{"formula": "a-InGaZnO (In:Ga:Zn = 5:1:6)", "case": "Ga atom (with a share of the trapped electrons; neighbours O at 1.84, 1.86 and 1.94 Å; nearest metal Zn at 2.65 Å; 1.41 Å from the defect) at an O vacancy (charge 0; the missing O was bonded to 1 In, 1 Ga and 2 Zn; nearest metals Ga at 1.4 Å, Zn at 1.6 Å, Zn at 1.7 Å, In at 2.7 Å and Zn at 3.3 Å)", "xc": "HSE06 on r2SCAN geometries", "remark": "such values missed their lab check; a learned potential made the glass", "⁷¹Ga quadrupolar coupling constant C_Q [MHz]": 11.6, "η (EFG)": 0.53}
{"formula": "a-Ga-Zn-O (cation ratio Ga:Zn = 5:1)", "case": "Ga atom (neighbours O at 1.83, 1.84, 1.85 and 1.88 Å; nearest metal Ga at 2.96 Å; 2.44 Å from the defect) at interstitial H (charge +1; as a hydroxyl; nearest metals Ga at 2.4 Å, Ga at 2.4 Å, Ga at 2.8 Å, Zn at 2.9 Å and Ga at 3.0 Å)", "xc": "HSE06 on r2SCAN geometries", "remark": "such values missed their lab check; a learned potential made the glass", "⁷¹Ga quadrupolar coupling constant C_Q [MHz]": -15.8, "η (EFG)": 0.63}
{"formula": "amorphous In-Ga-Zn oxide (In:Ga:Zn = 1:1:2)", "case": "Ga atom (bonded to 4 O at 1.82 to 1.86 Å) (the 2nd highest in coupling of 3 such), defect-free, quenched sample 7", "xc": "LAK on r2SCAN geometries", "remark": "such values missed their lab check; a learned potential made the glass", "⁷¹Ga quadrupolar coupling constant C_Q [MHz]": -9.8}
{"formula": "a-Ga-Zn-O (cation ratio Ga:Zn = 2:1)", "case": "Ga atom (bonded to 5 O; to 4 O without the defect; 2.72 Å from the defect) at interstitial H (charge -1; as a hydroxyl; nearest metals Ga at 2.5 Å, Zn at 2.6 Å, Ga at 2.7 Å, Zn at 2.7 Å and Zn at 2.9 Å)", "xc": "r2SCAN", "remark": "such values missed their lab check; a learned potential made the glass; metals trap two of the electrons; includes a lasting rearrangement of the glass", "⁷¹Ga quadrupolar coupling constant C_Q [MHz]": -23.0, "η (EFG)": 0.39}